the oxidation of the Ge–Ge bond in the germanium cluster model Ge(GeH₃)(OH)F–GeH₃ by peracetic acid in aqueous solution (stepwise oxidation mechanism, 3 additional explicit waters, etchant concentration 1 mol/L) was studied in ωB97M-V/C-PCM//B3LYP-D4 (remark: this method missed its lab check; B3LYP-D4 and ωB97M-V disagree, so the saddle may be misplaced; probably too high, as this functional overestimates saddles with a long O-O bond; ωB97M-V's barriers for Ge and SiGe are far above those from measured etch rates), where its overall free-energy barrier ΔG‡ (25 °C, largest climb from the reactants or any earlier minimum) equals 107.9 kJ/mol and its log10 of the Eyring rate constant per bond (s⁻¹) at 25 °C and 1 M etchant equals -6.1.

Within ωB97M-V/SMD//B3LYP-D4, the wet-etch step in which H₂O₂ cleaves the In-N bond of InCl₂(H₂O)-NHIn(OH)₂(H₂O), a cluster representing InN, in water without breaking its own O-O bond (3 added explicit waters, c(etchant) = 1 mol/L, via initial addition of the new group to the metal) (remark: this method missed its lab check; the metal has fewer neighbors than in many solids, so may react far more easily than its film; the metal may hold too few waters; ωB97M-V's barriers on metals are below measured ones; forms with a further bridge, which can be much lower, were left out) is found to have an overall free-energy barrier ΔG‡ (25 °C, largest climb from the reactants or any earlier minimum) of 61.4 kJ/mol and a log10 of the Eyring rate constant per bond (s⁻¹) at 25 °C and 1 M etchant of 2.0.

Within ωB97M-V/C-PCM//B3LYP-D4, the aqueous cleavage of the In-O bond of In(OH)2(H2O)-OIn(OH)2(H2O) (a cluster model of In2O3) by H2O2 (keeping its O-O bond) (3 further explicit waters, etchant at 1 mol/L, a path on which the metal first binds the new group) (remark: this method missed its lab check; the metal has fewer neighbors than in many solids, so may react far more easily than its film; the metal may hold too few waters; ωB97M-V's barriers on metals are below measured ones; forms with a further bridge, which can be much lower, were left out) is found to have an overall free-energy barrier ΔG‡ (25 °C, largest climb from the reactants or any earlier minimum) of 40.7 kJ/mol and a log10 of the Eyring rate constant per bond (s⁻¹) at 25 °C and 1 M etchant of 5.7.

F⁻-induced Si–N bond scission in the SiCN model cluster SiF₃-NHCH₃ in water (3 additional explicit water molecules, 1 M etchant, associative pathway, not the lowest path found) was studied in DLPNO-CCSD(T)/CBS//B3LYP-D4 plus ωB97M-V/SMD solvation (remark: this method missed its lab check; ωB97M-V's Si-N barriers are far below those from measured etch rates), where its overall free-energy barrier ΔG‡ (25 °C, largest climb from the reactants or any earlier minimum) equals 41.6 kJ/mol.

Within LC-ωPBE-D3(BJ)/SMD//B3LYP-D4, the aqueous-phase Ge–Ge cleavage reaction of Ge(GeH₃)(OH)₂-GeH₃ (a cluster model for Ge) with F⁻ (associative pathway, 4 additional explicit waters, etchant concentration 1 mol/L) (remark: this method missed its lab check; ωB97M-V's barriers for Ge and SiGe are far above those from measured etch rates) is found to have an overall free-energy barrier ΔG‡ (25 °C, largest climb from the reactants or any earlier minimum) of 125.2 kJ/mol and a log10 of the Eyring rate constant per bond (s⁻¹) at 25 °C and 1 M etchant of -9.1.

Within LC-ωPBE-D3(BJ)/SMD//B3LYP-D4, the cleavage of the In–P bond by aqueous OH⁻ in the In(OH)₂(H₂O)-PH₂ cluster model of InP (hydrolysis reaction, 6 additional explicit waters, etchant concentration 1 mol/L) (remark: this method missed its lab check; the metal has fewer neighbors than in many solids, so may react far more easily than its film; the metal may hold too few waters; ωB97M-V's barriers on metals are below measured ones) is found to have an overall free-energy barrier ΔG‡ (25 °C, largest climb from the reactants or any earlier minimum) of 100.4 kJ/mol and a log10 of the Eyring rate constant per bond (s⁻¹) at 25 °C and 1 M etchant of -4.8.

Within ωB97M-V/SMD//B3LYP-D4, Ti–O bond cleavage in Ti(OH)₃-OTi(OH)₃ (a cluster model of TiO₂) by H₃PO₄ in aqueous solution (1 M etchant, no further explicit water, pathway beginning with the metal binding the incoming group) (remark: this method missed its lab check; the metal has fewer neighbors than in many solids, so may react far more easily than its film; the metal may hold too few waters; ωB97M-V's barriers on metals are below measured ones; forms with a further bridge, which can be much lower, were left out) is found to have an overall free-energy barrier ΔG‡ (25 °C, largest climb from the reactants or any earlier minimum) of 58.5 kJ/mol and a log10 of the Eyring rate constant per bond (s⁻¹) at 25 °C and 1 M etchant of 2.5.

solution-phase oxidation of the Ge-Ge linkage of Ge(OH)₃-GeH₃ (a molecular cluster representing germanium) by H₂O₂ together with HCl in water (3 extra waters included explicitly, relative to the preassociated etchant at 1 M, multistep oxidation path) was studied in ωB97M-V/SMD//B3LYP-D4 (remark: this method missed its lab check; a lower path may exist; ωB97M-V's barriers for Ge and SiGe are far above those from measured etch rates), where its overall free-energy barrier ΔG‡ (25 °C, largest climb from the reactants or any earlier minimum) equals 110.4 kJ/mol and its per-bond log10 TST rate (rate in s⁻¹) for 1 M preassociated etchant at T = 25 °C equals -6.6.

the aqueous cleavage of the Si-Cl bond of Si(SiH3)3-Cl (a cluster model of silicon after a halogen's etch) by OH⁻ (4 further explicit waters, etchant at 1 mol/L, an alternative to the lowest path found, direct path with no adduct) was studied in LC-ωPBE-D3(BJ)/SMD//B3LYP-D4 (remark: this method missed its lab check; rough, as a constrained structure stands in for a saddle), where its overall free-energy barrier ΔG‡ (25 °C, largest climb from the reactants or any earlier minimum) equals 35.5 kJ/mol.

Si-N bond scission by aqueous H₃PO₄ in SiF₃-NHSi(OH)₃ (a model cluster for Si3N4) (associative pathway, 3 additional explicit waters, etchant concentration 1 mol/L) was studied in r²SCAN-D4/SMD//B3LYP-D4 (remark: this method missed its lab check; another path, with a much lower barrier, may be taken instead; ωB97M-V's Si-N barriers are far below those from measured etch rates), where its overall free-energy barrier ΔG‡ (25 °C, largest climb from the reactants or any earlier minimum) equals 31.3 kJ/mol and its log10 of the Eyring rate constant per bond (s⁻¹) at 25 °C and 1 M etchant equals 7.3.

Within ωB97M-V/SMD//B3LYP-D4, the aqueous cleavage of the Ge-O bond of Ge(OH)3-OGe(OH)3 (a cluster model of GeO2) by H3PO4 (1 further explicit water, etchant at 1 mol/L, an alternative to the lowest path found, associative path) (remark: this method missed its lab check) is found to have an overall free-energy barrier ΔG‡ (25 °C, largest climb from the reactants or any earlier minimum) of 41.5 kJ/mol.

Within r²SCAN-D4/SMD//B3LYP-D4, the aqueous cleavage of the Sn-O bond of Sn(OH)-OSnOH (a cluster model of SnO) by HF (3 further explicit waters, etchant at 1 mol/L, a path on which the metal first binds the new group) (remark: this method missed its lab check; rough, as its top isn't a saddle; the metal has fewer neighbors than in many solids, so may react far more easily than its film; the metal may hold too few waters; ωB97M-V's barriers on metals are below measured ones; forms with a further bridge, which can be much lower, were left out) is found to have an overall free-energy barrier ΔG‡ (25 °C, largest climb from the reactants or any earlier minimum) of 32.8 kJ/mol and a log10 of the Eyring rate constant per bond (s⁻¹) at 25 °C and 1 M etchant of 7.0.